Computed values

SiO2 (amorphous, F coverage 4.1 nm⁻²), etch step (*O)2SiF2 + H2O(g) → (*O)SiF2(OH) + *OH (H2O breaking the Si-O back bond), fourfold-coordinated Si, initially 1.56/1.58 Å from its F neighbors and 1.60/1.61 Å from its O neighbors, 1.61 Å bond dissociates, 1.45 nm² simulation cell / transition-state theory on HSE06-D3(BJ)//r2SCAN+rVV10 with a ωB97M-V cluster correction (remark: r2SCAN+rVV10 missed its lab check on barriers; one patch of a glass that a learned potential made; one site of one small amorphous model; the surface is metastable, as it has a lower form) / common logarithm of the rate in s⁻¹ per empty site for crossing the barrier from the gas at 1 Torr and 25 °C: -12.9 / common logarithm of the rate in s⁻¹ per empty site for crossing the barrier from the gas at 1 Torr and 250 °C: -6.4 / common logarithm of the rate in s⁻¹ per empty site for crossing the barrier from the gas at 1 Torr and 600 °C: -2.8 / decadic logarithm of the barrier-crossing rate constant in s⁻¹ from the adsorbed state at 25 °C: -7.5 / decadic logarithm of the barrier-crossing rate constant in s⁻¹ from the adsorbed state at 250 °C: 0.6